Within GW (G₀W₀@HSE06), Ba3SrNb2O9 [P-3m1, No. 164] (+1% uniaxial strain along [11-20]) is found to have a calculated bandgap of 4.97 eV.